Simulation summary

Within r2SCAN, the (010) facet of HfO$_{2}$ (space group Pbcn, #60) is found to have a surface energy γ of 1.50 J/m^2.
Within r2SCAN, the (10$\bar{1}$0) facet of Lu$_{2}$Rh$_{9}$B$_{6}$ (space group P6/mmm, #191) is found to have a surface energy γ of 1.99 J/m^2.
Within r2SCAN, the (011) surface of V5AlC2 (space group Immm) is found to have a surface energy γ of 2.57 J/m^2.
The (311) surface of WRu2Be (space group Fm-3m) was studied in r2SCAN, where its surface energy γ equals 3.55 J/m^2.